Formula, Symmetry, Method, Remark, Result
BaYAuTe2Se, Cmcm, HSE06 + SOC, -, electrical conductivity per relaxation time σ/τ of the undoped material at 600 K 3.3e-05 ×10¹⁸ per Ω m s; electrical conductivity per relaxation time σ/τ of the undoped material at 900 K 0.0028 ×10¹⁸ per Ω m s
HgZnS2, P-4m2, r2SCAN + SOC, "The undoped crystal's own electrons and holes change the coefficient by 10 μV/K or more up to 10¹⁸ per cm³ at 900 K, and the second set's often at heavier doping and lower temperature too. Those values hang on the gap, and on giving electrons and holes the same relaxation time. r2SCAN usually makes a gap too narrow. HSE06 gives these bands a gap of 1.54 eV", intrinsic a-axis conductivity per unit relaxation time (σ_a/τ) at T = 600 K 0.00075 ×10¹⁸ per Ω m s; intrinsic a-axis conductivity per unit relaxation time (σ_a/τ) at T = 900 K 0.025 ×10¹⁸ per Ω m s; relaxation-time-normalized electrical conductivity of the undoped crystal parallel to the c axis at 600 K 0.00064 ×10¹⁸ per Ω m s; relaxation-time-normalized electrical conductivity of the undoped crystal parallel to the c axis at 900 K 0.022 ×10¹⁸ per Ω m s
Pd3Si, Pnma, r2SCAN + SOC, "The undoped crystal's own electrons and holes change the coefficient by 10 μV/K or more up to 10²¹ per cm³ at 300 K, up to 10²¹ at 600 K and up to 10²¹ at 900 K, and the second set's often at heavier doping and lower temperature too. Those values, of which some even have their sign reversed, hang on the overlap, and on giving electrons and holes the same relaxation time", intrinsic a-axis conductivity per unit relaxation time (σ_a/τ) at T = 300 K 120 ×10¹⁸ per Ω m s; intrinsic a-axis conductivity per unit relaxation time (σ_a/τ) at T = 600 K 120 ×10¹⁸ per Ω m s; intrinsic a-axis conductivity per unit relaxation time (σ_a/τ) at T = 900 K 130 ×10¹⁸ per Ω m s; σ_bb/τ at zero doping and T = 300 K 180 ×10¹⁸ per Ω m s; σ_bb/τ at zero doping and T = 600 K 180 ×10¹⁸ per Ω m s; σ_bb/τ at zero doping and T = 900 K 190 ×10¹⁸ per Ω m s
YBiSe3, P2_1/m, r2SCAN + SOC, "The undoped crystal's own electrons and holes change the coefficient by 10 μV/K or more up to 10¹⁸ per cm³ at 900 K, and the second set's often at heavier doping and lower temperature too. Those values hang on the gap, and on giving electrons and holes the same relaxation time. r2SCAN usually makes a gap too narrow. HSE06 gives these bands a gap of 1.04 eV", electrical conductivity per relaxation time σ/τ of the undoped material at 600 K 0.0013 ×10¹⁸ per Ω m s; electrical conductivity per relaxation time σ/τ of the undoped material at 900 K 0.034 ×10¹⁸ per Ω m s